Simulation summary

| crystal | symmetry | case | method | remark | result |
|---|---|---|---|---|---|
| GaP | F-43m | Y on Ga's site at the antiphase boundary on (110), after sliding sideways from the ideal structure, charge 0 | r2SCAN (VASP) | - | Bader charge of Y at the site nearest the fault plane 1.7 e; minimum Y–P separation for the site nearest the fault plane 2.606 Å; distance of the Y atom from its nominal position when occupying the site nearest the fault plane 0.89 Å; net atomic charge of Y from Bader analysis, far from the fault 1.8 e; minimum Y–P distance far from the fault plane 2.632 Å; Y off-site displacement (far from the fault plane) 0.02 Å |
| gaseous OiPr | - | name: isopropoxyl radical | ωB97M-V without VV10//ωB97X-D3(BJ) | - | electric dipole moment 2.15 D |
| short-circuited Pt(001)/BaTiO3(001)/Pt(001) capacitor with a tetragonal P4mm film | - | single-domain TiO2-terminated slab at -1% biaxial misfit strain, 17 cation layers thick, fcc Pt constrained to the slab's in-plane lattice, abrupt contacts | r2SCAN+rVV10 | this method missed its lab check; sensitive to the k-mesh; carriers spilled into the film in r2SCAN+rVV10, so barriers and fields reflect a pinned band edge, not the interface; includes any change in the interface's bonding | change in electron barrier height on polarisation reversal (pointing away from the electrode minus towards it) 0.77 eV; switching-induced shift of the electron injection barrier, extrapolated to a thick film (P away from minus toward the electrode) 0.96 eV; effective screening length of the electrodes 0.107 Å |
| gas-phase reaction ZrCl3 → ZrCl2 + Cl | - | - | a collision-limit estimate on CCSD(T)//PBE0-D3(BJ) | not checked against measurements; a ground state's spin is unsure | log10(k∞,max/s⁻¹) at 200 °C -39.4; log10(k∞,max/s⁻¹) at 300 °C -29.6; log10(k∞,max/s⁻¹) at 400 °C -22.6 |
| Ru(0001) slab with an ordered (2×2) overlayer of O adatoms in threefold hcp positions (¼ monolayer) | - | C atom (bonded to 2 H and 2 C; one of 2 alike) of intact adsorbed tricarbonyl(1,3-cyclohexadiene)ruthenium, coverage 0.99 × 10¹⁴ cm⁻² | PBEsol ΔSCF on r2SCAN+rVV10 geometries | not checked against measurements | core-level C 1s binding-energy shift (relative to C bonded to 2 H and 2 C in gaseous Ru(chd)(CO)3, after adding the adsorbate-free surface's work function) -0.61 eV |
| ZnInGaO4 (indium gallium zinc oxide) | R3m | P_In, ordered host, defect charge +2, defect density 1E20/cm³, carrier scattering of phonons omitted, direction-averaged | PBEsol (partly with r2SCAN force constants) + T-matrix and Boltzmann transport | the same calculation in r2SCAN missed its lab check on dopants that give free carriers; the defect's scattering is probably a little low; the real, disordered material conducts heat much less well | lattice thermal conductivity at 300 K with a boundary scattering length of 20 nm 4.57 W/(m·K); lattice thermal conductivity at 300 K with a boundary scattering length of 100 nm 7.66 W/(m·K); lattice thermal conductivity at 300 K with a boundary scattering length of 1000 nm 13.0 W/(m·K) |
| amorphous In-Ga oxide (In:Ga = 1:5) | - | Ga atom (neighbours O at 1.88, 1.94, 1.95 and 2.31 Å; nearest metal In at 2.93 Å; 1.95 Å from the defect) with the most spin in its sphere at an O vacancy holding one H (charge 0; as H on metal; the missing O was bonded to 1 In and 2 Ga; nearest metals Ga at 1.9 Å, In at 2.1 Å, Ga at 2.1 Å, Ga at 3.1 Å and Ga at 3.6 Å) | r2SCAN | not checked against measurements; a learned potential made the glass; this method's Ga and In couplings were 30 to 70% too small in two measured radicals; the isotropic part lacks core polarization; this form is never the stable one in HSE06 | ⁶⁹Ga isotropic hyperfine coupling constant 2288 MHz; ⁶⁹Ga hyperfine tensor eigenvalue closest to zero 2231 MHz; principal ⁶⁹Ga hyperfine coupling constant of intermediate magnitude 2233 MHz; principal ⁶⁹Ga HFCC (largest in magnitude) 2401 MHz |
| amorphous Al2O3 with 7.2 OH per nm² | - | MoO2Br2 adsorbed on a full inhibitor layer of aniline (bound by aniline + OH* → C6H6N* + H2O; 4.5 per nm²), 1.11 nm² cell | HSE06-D3(BJ)//r2SCAN+rVV10 | not checked against measurements; one patch of a glass that a learned potential made; the slab has a lower form | molecular adsorption energy (negative if bound) -0.41 eV |
| AlN(10-10) fully covered with Al–NH2 and N–H groups (one adsorbate per top-layer Al or N) | - | band of the Al-N stretch of NH2 bonded to Al (mixed with the motion of the slab's own bonds; one mode per cell) at the reacting site after the step N-H* + Hf(NEtMe)4 → N-Hf(NEtMe)3* + HNEtMe, simulation cell of 0.9 nm² | PBEsol | the product may have lower forms | mean bond distance of the stretching bonds 1.840 Å |
| ion-pair production in the gas phase (e + BH(PH3) → PH3⁺ + BH⁻ + e) | - | - | r2SCAN-D4//ωB97X-D3(BJ) | not checked against measurements | thermochemical threshold at 0 K 10.76 eV |
| aqueous reaction with reactants H2O and InCl2(NH2)(H2O) and products NH3 and InCl2(OH)(H2O) | - | 1 molar in pure water, molecules treated as undissociated, explicit solvent omitted | PBE0-D3(BJ)/SMD//B3LYP-D4 | checked against only a few measurements | ΔG of reaction (25 °C) 46.8 kJ/mol |
| dehydrated amorphous SiO2 surface exposing strained silicon atoms and bearing 1.4 free OH groups per square nanometer | - | surface Si atom (bonded to 4 O, and to O of the adsorbate; 1.5 Å below the adsorbate-free surface's top heavy atom) beside intact adsorbed butanal, coverage 0.69 × 10¹⁴ cm⁻² | HSE06 ΔSCF on r2SCAN+rVV10 geometries | its lab check passed, but had no case like this; one small patch, and a learned potential made the glass; the surface is metastable, as it has a lower form; at best metastable, as a reacted form is lower | Si 2p3/2 core-level binding energy (CLBE, from the surface's pre-adsorption vacuum level, aligned to one measured peak) 109.62 eV; Si 2p3/2 CLS relative to the substrate component 0.77 eV |
| gas-phase reaction Al(acac)Cl2 → Al(CH3C(O)CHC(CH2)O)Cl2 + H | - | acac: acetylacetonate | a collision-limit estimate on PBE0-D3(BJ) with Lindemann falloff | not checked against measurements | log10 of an upper bound on the rate constant in s⁻¹ at 300 °C, in 100 Pa of N2 -17.5 |
| fourth intermediate in the aqueous cleavage of the Si-Sn bond of Si(OH)3-SnH3 (a cluster model of SiGeSn) by water | - | 3 further explicit waters, in pure water, associative path; at this point: with the bond broken and a new group on the center | ωB97M-V/SMD//B3LYP-D4 | - | IAO-derived charge of the silicon center 1.95 e; IAO-derived partial atomic charge on the Sn being displaced -0.03 e |
| In-Ga-Zn oxide (amorphous, 3:2:1 metal atomic ratio) | - | O atom (bonded to 2 In, 1 Ga and 1 Zn; 3.86 Å from the defect) at interstitial H (charge -1; as H on metal; nearest metals In at 1.7 Å, In at 2.0 Å, Ga at 2.6 Å, Ga at 2.7 Å and Ga at 3.5 Å) | r2SCAN | such values missed their lab check; a learned potential made the glass; usually not the lowest form at this charge | ¹⁷O quadrupole coupling constant (C_Q) -2.12 MHz; quadrupole asymmetry parameter η 0.46 |
| In-Ga-Zn oxide (amorphous, 3:1:2 metal atomic ratio) | - | Ga atom (bonded to 4 O; 3.30 Å from the defect) at an O vacancy (charge +2; the missing O was bonded to 2 In and 2 Zn; nearest metals Zn at 2.1 Å, In at 2.4 Å, In at 2.5 Å, Zn at 2.5 Å and In at 3.2 Å) | LAK on r2SCAN geometries | such values missed their lab check; a learned potential made the glass; the sign means little, as η is near 1 | gallium-71 quadrupolar coupling C_Q -13.5 MHz |
| gas-phase ion-pair formation e⁻ + Si(NEtMe)(OMe)2 → Si(NEtMe)(OMe)⁺ + OCH3⁻ + e⁻ | - | - | B2GP-PLYP-D3(BJ)//ωB97X-D3(BJ) | not checked against measurements | thermochemical threshold at 0 K 9.09 eV |
| F-doped amorphous In-Ga-O (one F_O, In:Ga = 1:1) | - | threefold O site in the pristine host with Ga at 1.83 Å and In at 2.11 and 2.16 Å, E_F = E_C, ½F2 and ½O2 as references | DD-PBE0 | a learned potential made the glass; not checked against measurements; one site in one model; includes a lasting rearrangement of the glass | E_f (q = -1) 0.12 eV |
| gas-phase dissociation BMe(OMe)⁺ → B(OMe)⁺ + CH3 | - | - | ωB97M-V//ωB97X-D3(BJ) | not checked against measurements | dissociation energy (T = 0 K) 5.77 eV |
| β-silicon nitride | P63/m | (B_Si + P_Si) complex, defect charge +1, electron spin 1/2, point symmetry ~C1 | r2SCAN on HSE06 geometries | - | spin population summed over all B atoms -0.01 electrons; spin population summed over all N atoms 1.02 electrons; spin population summed over all P atoms 0.00 electrons; spin population summed over all Si atoms -0.01 electrons |
| the gas-phase dissociative ionization e⁻ + SiF(OMe)2 → SiF(OMe)⁺ + OCH3 + 2 e⁻ | - | - | CCSD(T)//ωB97X-D3(BJ) | not checked against measurements | thermochemical threshold at 0 K 12.37 eV |
| the aqueous oxidation of the Si-Si bond of Si(SiH3)(OH)2-SiH3 (a cluster model of silicon) by peracetic acid with HF | - | 3 further explicit waters, etchant at 1 mol/L, its parts already together, an alternative to the lowest path found, multistep oxidation | ωB97M-V/SMD//B3LYP-D4 | this method missed its lab check | Gibbs energy of activation at 25 °C taken as the largest increase from the reactants or any preceding minimum 79.7 kJ/mol |
| TiN(100) (bare) versus OH-terminated a-SiO2 at 4.1 per nm² | - | initial uptake of bis(ethylbenzene)molybdenum after the inhibitor butanal (100 Pa; a full layer wherever it stays), partial pressure of the precursor: 10 Pa | transition-state theory on rev-vdW-DF2//r2SCAN+rVV10 (no better than guessing on published processes) | this method missed its lab check on sticking probabilities; first steps on ideal surfaces, not a film's selectivity; one patch of a glass that a learned potential made; the limits are for a further step that takes 1 s or no time; the slab has a lower form; this approach missed its lab check on selectivity; uptake on SiO2 is rough; uptake on TiN(100) is rough | log₁₀ of uptake rate on TiN(100) over SiO2 (lower limit, 150 °C) -50.8; log₁₀ of uptake rate on TiN(100) over SiO2 (lower limit, 250 °C) -41.1; log₁₀ of uptake rate on TiN(100) over SiO2 (lower limit, 350 °C) -34.5; upper limit of the base-10 logarithm of the uptake rate on TiN(100) relative to SiO2 at 150 °C -48.5; upper limit of the base-10 logarithm of the uptake rate on TiN(100) relative to SiO2 at 250 °C -36.6; upper limit of the base-10 logarithm of the uptake rate on TiN(100) relative to SiO2 at 350 °C -28.5 |
| an isolated pair of neutral W and Au atoms | - | lowest electronic state found, the interaction energy over the bare nuclei's repulsion | scalar-relativistic r2SCAN | not checked against measurements | screening function φ(0.45 Å) 0.0411; screening function φ(0.5 Å) 0.0320; screening function φ(0.6 Å) 0.0195; screening function φ(0.7 Å) 0.0125; screening function φ(0.8 Å) 0.00824; screening function φ(0.9 Å) 0.00548 |